Simulation summary

[DFT (PBEsol)] Pt₇Ni₄ (P1̄), (100) surface, t_film = 9.1 Å: density of states within about 0.2 eV of the Fermi level = 1.627 states/eV per atom, spin polarisation near the Fermi level = -39.06 %, largest spin moment on one atom = 0.823 μB
[DFT (PBEsol)] CaMgBi, (100) film, about 9 Å thick (on the ordered crystal's own axes), with Ba for the outermost Ca: density of states within about 0.2 eV of the Fermi level = 0.503 states/eV per atom